Task: estimate the HSE06-D3(BJ)//r²SCAN+rVV10 result for the etch step (*O)2SiCl2 + HCl(g) + H2O(g) → (*O)SiCl3 + *OH + H2O(g) (HCl breaking the Si-O back bond, with H2O as the proton's relay; once the site has reacted with 1 HCl) on (101)-oriented SiO₂ in the alpha-cristobalite phase with 4.9 surface Cl atoms per nm² (1.63 nm² cell) (remark: not checked against measurements).
Answer: co-adsorption energy of both molecules before reaction (negative if bound) -0.61 eV, reaction energy (from the separated reactants to the separated products) 0.80 eV, reaction energy (from the separated reactants to the separated products, at the best site found) -0.01 eV and reaction energy (from the separated reactants to the adsorbed products, before desorption) 0.28 eV

Q: What does ωB97M-V//r²SCAN+rVV10 with a CCSD(T) cluster correction give for the etch step (*N)2(*NH)SiF + HF(g) + NH3(g) → (*N)2SiF2···*NH2 + NH3(g) (HF adding across the Si-N back bond (to *NH), with NH3 as the proton's relay) on (0001) surface of β-Si₃N₄ with 6.0 OH nm⁻² and 6.0 NH nm⁻² (1.50 nm² cell) (remark: not checked against measurements; a proton is already shared or passed in the adsorbed state; the surface is metastable, as it has a lower form)?
A: The co-adsorption energy of both molecules before reaction (negative if bound) is -1.24 eV.

Task: estimate the HSE06-D3(BJ)//r²SCAN+rVV10 result for the etch step (*Ge)(*GeH)2GeF + HF(g) + H2O(g) → (*GeH)2GeF2 + *GeH + H2O(g) (HF breaking the Ge-Ge back bond, with H2O as the proton's relay) on H-Ge(110) surface with each top Ge atom singly terminated (1.36 nm² cell) (remark: not checked against measurements).
Answer: co-adsorption energy of both molecules before reaction (negative if bound) -0.89 eV, reaction energy (from the separated reactants to the separated products) 0.13 eV, reaction energy (from the separated reactants to the adsorbed products, before desorption) 0.07 eV and desorption energy of the gaseous product 0.05 eV